Computed values

r²SCAN+SOC predicts that a WGeAs(010) slab (space group C2/m) (thickness t = 9.8 Å) (remark: doubtful: it includes the strain energy of another functional's geometry) has a surface formation energy of 1.79 J/m2. HSE06 hybrid DFT predicts that SrNiCuSi (space group R3m) (remark: doubtful: it includes the strain energy of another functional's geometry) has an E_f of -0.38 eV/atom. r2SCAN meta-GGA predicts that ordered TiP₀.₅Sb₀.₅ (space group P6₃/mmc) has a density of states N(E) averaged over approximately EF ± 0.4 eV of 0.443 states/eV per atom. r2SCAN meta-GGA gives K₂NaH₃Cl₆ (space group C2/m) a formation energy referenced to the R3̄m phases of KHCl₂ and NaHCl₂ of 3.259 meV/atom. r2SCAN meta-GGA gives a Bi substitutional on Ca in orthorhombic CaVO₃ (1/8 substitution) an a of 5.378 Å, a b-axis length of 7.558 Å, a cell length c of 5.314 Å, an avg. dopant–NN distance (8 neighbors) of 2.481 Å and a ΔV/V (per-atom volumes) of 2.198 %. HSE06 hybrid DFT predicts that a H substitutional on O in spinel nickel germanate (1/16 substitution) (remark: doubtful: it includes the strain energy of another functional's geometry) has an energy of substitution of 4.06 eV. GGA-PBEsol gives a Sc₂BiSe(112̄0) slab (space group R3m) (thickness t = 7.8 Å) a surface formation energy of 0.93 J/m2. TASK gives a Zn substitutional on Ag in BaAg₂F₈ (space group I422) (1/6 substitution) a net spin magnetisation per cell of 1.008 μB and a largest on-site spin moment of 0.278 μB. HSE06+D3(BJ) gives Nb₂VS₆ (space group P3̄1m) (remark: doubtful: it includes the strain energy of another functional's geometry) an E_f of -1.20 eV/atom. HISS+SOC predicts that the (100) surface of Cu2AlBSe4 (space group I-4) (13.4 Å film) has an ionization potential (IP) of 6.52 eV. rMS-RPBEl predicts that a RuIr₃(112̄0) slab (space group R3̄m) (thickness t = 12.1 Å) has a WF of 4.62 eV. r2SCAN meta-GGA predicts that the (110) surface of Sc2PdCu2 (space group I4/mmm) (11.6 Å film) has a density of states N(E) averaged over approximately EF ± 0.2 eV of 0.574 states/eV per atom. MACE-MPA-0 (machine-learned potential) gives SrAl₂TiO₆ (space group C2/c) an E_f of -3.18 eV/atom. r2SCAN meta-GGA predicts that a neutral In vacancy in Ta₃InB₂ (space group P6₃/mmc) (36 atoms/cell) has a density of states N(E) averaged over approximately EF ± 0.4 eV of 0.388 states/eV per atom. HSE06 hybrid DFT predicts that a two-dimensional (2D) nanosheet of Hf₃ZrTiSe₉Cl (closely spaced impurity pair) (remark: doubtful) has a WF of 4.87 eV. TM predicts that a film, in (010) orientation, of Pt₂B (approx. thickness 8 Å, Ni instead of the outermost Pt) has a density of states N(E) averaged over approximately EF ± 0.2 eV of 0.504 states/eV per atom. r²SCAN-L predicts that ordered Sn₀.₇₅Si₀.₂₅O₂ (space group P3) has an E_f of -1.70 eV/atom. r²SCAN+D3(BJ)-ATM predicts that ordered In₀.₇₅Al₀.₂₅As (space group R3m) has a calculated widest DOS gap near the Fermi level EF of 0.494 eV and a calculated occupied-unoccupied gap of 0.494 eV. r2SCAN meta-GGA predicts that a film, in (110) orientation, of Pt₃Ag₇ (approximately 9 Å thick, {111} in cubic notation, with copper replacing the outermost silver) has a WF of 4.97 eV. r2SCAN meta-GGA gives a neutral Sn vacancy (site 3 of 6) in Sn₃GeSi₂ (space group Cm) (36-atom host supercell, chemical potentials taken from the elemental phases) (remark: doubtful) an E_f of 2.11 eV. r2SCAN meta-GGA predicts that a neutral Sc interstitial in Sc₂Ni₅Cu₅ (space group Pmmm) (24 atoms/cell) has a density of states N(E) averaged over approximately EF ± 0.4 eV of 0.654 states/eV per atom. rVV10 gives a two-dimensional (2D) nanosheet of cobalt(II) hexafluoroantimonate (space group P1̄) (2-layer) an energy of cleavage of 0.28 J/m2. vdW-DF3-opt1 predicts that a lithium zinc phosphate(100) slab (space group I4̄) (thickness t = 4.7 Å) (remark: doubtful: it includes the strain energy of another functional's geometry) has a surface formation energy of 0.77 J/m2. DFT-LDA gives neutral H in an interstitial position in Y₂LuAlO₆ (space group R3̄) (30 atoms/cell) a calculated widest DOS gap near the Fermi level EF of 3.939 eV and a calculated occupied-unoccupied gap of 0.000 eV. r2SCAN meta-GGA predicts that a H substitutional on N in pyrite-type palladium pernitride (1/32 substitution) (remark: doubtful) has an energy of substitution of 0.78 eV. r2SCAN meta-GGA predicts that the (110) surface of MgPd2Ga (space group Fm-3m) (4.4 Å film) (remark: doubtful) has a WF of 4.08 eV. DFT-LDA gives a ScZnSn(100) slab (space group Pnma) (thickness t = 13.3 Å) a WF of 4.17 eV. HISS gives Mg₅Rh₄Ga₂ (space group P1̄) a calculated E_gap of 0.00 eV. DFT-LDA gives Sc₄FeCoSi₂Ge₂ (space group Cm) a mean atomic volume of 15.6 Å3/atom. r²SCAN+SOC predicts that Nb₂Si (space group I4/mcm) has a density of states N(E) averaged over approximately EF ± 0.2 eV of 0.628 states/eV per atom. GGA-PBEsol predicts that a neutral Ta vacancy in TaRhCoZn (space group I4̄m2) (32 atoms/cell) has a density of states N(E) averaged over approximately EF ± 0.4 eV of 0.560 states/eV per atom. PBEsol+DMFT gives tetragonal Fe2B (space group I4/mcm) a long-time d-shell moment in the paramagnet (maximum over sites) of 1.091 μB and a max. d-shell μ_inst of 2.036 μB.